Calculated properties

ordered Ge₀.₇₅Si₀.₂₅O₂ (C2/m, monoclinic), Bi-for-Ge substitution (site 1 of 2), 1 out of 9 | DFT-PBEsol | highest spin magnetic moment among all atomic sites: 0.212 μ_B
RuMoIr2Si8 (P2/m) | DFT-PBE | calculated E_g: 0.00 eV
BN (P6̄m2, hexagonal), 2D form, N = 3 layers | rev-vdW-DF2 | IP: 5.96 eV
normal spinel Mg₂SnO₄ | PBE+D3 | atomic volume: 11.5 Å3/atom